Computed values

Compound & Space group & System & experiment & Method & Remark & Result \\
\hline
gaseous chlorosilane (SiH3Cl) & - & Cl atom (bonded to Si), isolated molecule & - & HSE06 ΔSCF on r2SCAN+rVV10 geometries & - & E_B(Cl 2p3/2) (E_vac = 0, calibrated to one experimental line) 206.23 eV; ΔBE(Cl 2p3/2) vs. Cl bonded to H in HCl(g) -1.16 eV \\
Si at the Σ3 symmetric tilt boundary with (111) boundary plane and [1-10] tilt axis in fcc Cu & - & substituting for Cu 2.1 Å from the boundary plane, one solute atom per 0.66 nm² & - & r²SCAN & this method missed its lab check & E_seg vs. substitutional solute in bulk Cu (E_seg < 0: segregation favored) 0.01 eV \\
reaction Cu(hfac)(vtms)* → Cu(vtms)* + hfac* on Al-terminated θ-CuAl2(001) precovered with 5.5 CH3 per nm² & - & 1.83 nm² cell, hfac: hexafluoroacetylacetonate, vtms: vinyltrimethylsilane, SiC5H12 & - & harmonic transition-state theory on RPBE//rev-vdW-DF2 & the surface itself rearranges; the layer rearranges into a higher form than its reference, and a lower one may exist; may be too fast, as any rise to the separated fragments isn't counted & log10 of the reactive sticking coefficient at 300 °C, neglecting site blocking by the layer -20.5 \\
zb-GaN with 12.5% of the cations replaced by Ca and 4.17% of the N sites left vacant for charge compensation & - & stress-free, one quasi-random Ga42Ca6N46 cell & - & LDA & the same calculation in HSE06 missed its lab check & calculated bandgap energy (counting any defect levels) 0.66 eV \\
the fcc Cu(111) / Mo-terminated A15 Mo3Si(001) junction & - & listed from the bottom up, matched at 17:4 surface cells, strained by up to 1.9%, each crystal's close-packed rows turned from the last one's by 7° & - & r²SCAN & an idealized interface; a lower structure may exist & net charge per unit area of the bottom Cu from Bader analysis -2.9 e/nm²; upper-Mo3Si net Bader charge per unit area 2.9 e/nm² \\
D022 tantalum trialuminide & I4/mmm, tetragonal & D022 structure & a = 3.839, c = 8.535 Å (D022) & RPBE & - & lattice parameter along the a axis 3.8829 angstrom; c-axis length 8.6138 angstrom \\
the gas-phase dissociative electron attachment e⁻ + Ba(OH) → Ba + OH⁻ & - & - & - & r2SCAN-D4//ωB97X-D3(BJ) & not checked against measurements & thermochemical threshold E_th(0 K) 3.18 eV \\
methylated amorphous SiO2 (a model of SiOCH), with 2.8 Si-CH3 and 1.4 OH per nm² & - & reaction OH* + BuCCH → C6H9* + H2O (BuCCH = 1-hexyne), 1.45 nm² cell, gas at 10 Pa & - & transition-state theory on r2SCAN+rVV10 & this method missed its lab check on sticking probabilities; one patch of a glass that a learned potential made; the slab may have a lower form; with estimated vibrations & log10 of the net turnover frequency in s⁻¹ at 150 °C, neglecting competing reactions -19.4; log10 of the net turnover frequency in s⁻¹ at 250 °C, neglecting competing reactions -15.9; log10 of the net turnover frequency in s⁻¹ at 350 °C, neglecting competing reactions -13.5; log10 of the net turnover frequency in s⁻¹ at 450 °C, neglecting competing reactions -11.7 \\
adsorbed CHCHCHC(C)CH on the Ni-terminated (100) surface of δ-Ni2Si (axis convention b < a < c) & - & - & - & r2SCAN+rVV10//rev-vdW-DF2 & the same calculation in rev-vdW-DF2 missed its lab check & E_f (vs. CH4(g), H2(g)) 8.54 eV \\
dissociative attachment of a free electron to AsOBr2 (gas phase, products AsBr2⁻ and O) & - & - & - & CCSD(T)//ωB97X-D3(BJ) & not checked against measurements; a ground state's spin is unsure & thermochemical threshold E_th(0 K) 1.42 eV \\
amorphous In-Ga-Zn-O (In:Ga:Zn = 1:1:2) & - & H atom (neighbours Zn at 1.67 Å (which has 3 O), Zn at 1.86 Å (5 O), In at 2.15 Å (4 O); nearest O at 2.46 and 2.50 Å) at interstitial H (charge -1; as H on metal; nearest metals Zn at 1.7 Å, Zn at 1.9 Å, In at 2.2 Å, Zn at 2.7 Å and Ga at 3.5 Å) & - & r²SCAN & such values missed their lab check, which had only other elements; a learned potential made the glass; usually not the lowest form at this charge & NQCC C_Q for ²H 0.043 MHz; asymmetry parameter η of the electric field gradient tensor 0.41 \\
sp²-bonded amorphous BN & - & one Kr atom, at one cell's bottleneck, in a ring of 6 B and 6 N atoms, centred 1.77 Å from the nearest atom of the undisturbed glass, closest contact Kr to B 2.45 Å & - & r2SCAN+rVV10 & the glass is a bond-switching model & hopping distance for the barrier crossing 4.5 angstrom; maximum net host-atom displacement Δr_max for the jump 0.6 angstrom; E_m of that single hop from its higher-energy site (coarser settings) 1.19 eV; saddle-point energy of that single hop relative to its lower-energy endpoint (lower-precision settings) 6.01 eV \\
tetragonal (P42/nmc) ZrO2 with Se on 6.25% of the anion sites & - & stress-free, Zr32O60Se4 cell & - & r²SCAN & not checked against measurements; the tetragonal cell is distorted, and is tetragonal only on average & pseudocubic short-axis length 5.192 angstrom; intermediate pseudocubic lattice parameter 5.217 angstrom; largest of the three pseudocubic cell lengths 5.391 angstrom \\
an O vacancy near the interface of Al2O3 on Si(001) & - & 5.4 Å into the amorphous Al2O3 from interface 1, the upper (001) face of Si against Al2O3, at a site bonded to 4 Al & - & HSE & one site in one model & net magnetic moment (spin only) in charge state +1 1 μ_B; R_min(Al-Al) across the vacancy (charge +1) 3.01 angstrom; peak single-atom spin from Hirshfeld population analysis, on Al, in the +1 charge state 0.24 μ_B \\
Ga-Zn-O in the amorphous phase (Ga:Zn at. ratio 1:1) & - & H atom (neighbours Zn at 1.56 Å (which has 3 O); nearest O at 2.53 and 2.73 Å) at an O vacancy holding two H (charge 0; as two H on metals; the missing O was bonded to 2 Ga and 2 Zn; nearest metals Ga at 1.9 Å, Zn at 2.3 Å, Zn at 2.7 Å, Zn at 3.0 Å and Ga at 3.0 Å) & - & HSE06 on r2SCAN geometries & such values missed their lab check, which had only other elements; a learned potential made the glass & NQCC C_Q for ²H 0.070 MHz; asymmetry parameter η of the electric field gradient tensor 0.03 \\
surface reaction RuO3_ads → RuO2_ads + O_ads on Ru(0001) with 5.9 × 10¹⁴ cm⁻² of preadsorbed I & - & 1.02 nm² cell & - & rev-vdW-DF2 & this method missed its lab check on clean surfaces' barriers; the saddle has no imaginary mode on a rigid slab & activation energy from the adsorbed reactant 0.10 eV; E_TS − E(separately adsorbed products) 1.23 eV; difference in gas-referenced transition-state energy between the covered and clean surfaces (covered − clean) 1.78 eV \\